Crystal & Symmetry & Case & Functional & Remark & Result \\
\hline
CsHgAs3O6 & R3 & +1% biaxial strain in the (0001) plane & r2SCAN & - & directional harmonic mean hole mass ⟨1/m_h*⟩⁻¹ 0.935 m0; energy relative to the unstrained structure 0.369 meV per atom; avg. in-plane stress (+ = tension) 0.511 GPa \\
rhombohedral ordered Mg0.2Zn0.8S & R3m & +3% biaxial strain in (0001), no Poisson relaxation & LDA & - & directional harmonic mean hole mass ⟨1/m_h*⟩⁻¹ 0.449 m0; energy relative to the unstrained structure 18.41 meV per atom; avg. in-plane stress (+ = tension) 5.001 GPa \\
rhombohedral CdMg6Se2Te5 & R3m & - & PBE & - & directional harmonic mean hole mass ⟨1/m_h*⟩⁻¹ 0.393 m0 \\
tetragonal strontium hafnate & P4mm & - & AM05 & doubtful & directional harmonic mean hole mass ⟨1/m_h*⟩⁻¹ 1.322 m0 \\
hexagonal C2HfSi & P6_3mc & - & RPBE & - & directional harmonic mean hole mass ⟨1/m_h*⟩⁻¹ 1.309 m0 \\
orthorhombic Cu2HgSiTe4 & Ama2 & - & r²SCAN+D3(BJ) & - & directional harmonic mean hole mass ⟨1/m_h*⟩⁻¹ 0.140 m0 \\
Ga3Al2Sb2As3 & Imm2 & - & mBJ & - & directional harmonic mean hole mass ⟨1/m_h*⟩⁻¹ 0.302 m0 \\
trigonal ordered BeCd2Se1.5Te1.5 & P3m1 & - & PBEsol & - & directional harmonic mean hole mass ⟨1/m_h*⟩⁻¹ 0.225 m0 \\
cubic calcium hafnate & - & - & rSCAN & doubtful & directional harmonic mean hole mass ⟨1/m_h*⟩⁻¹ 1.283 m0 \\
Cd4Se2STe & Pmm2 & -1.5% uniaxial strain along [100] & r²SCAN+D3(BJ) & - & directional harmonic mean hole mass ⟨1/m_h*⟩⁻¹ 0.487 m0 \\
rhombohedral Ba2LaO6Sb & R-3 & -1% (0001) biaxial strain & r2SCAN & - & directional harmonic mean hole mass ⟨1/m_h*⟩⁻¹ 7.475 m0; energy relative to the unstrained structure 2.091 meV per atom; avg. in-plane stress (+ = tension) -2.063 GPa \\
tetragonal ordered Mg0.6Cd0.4O & I4/mmm & - & PBEsol & - & directional harmonic mean hole mass ⟨1/m_h*⟩⁻¹ 0.680 m0 \\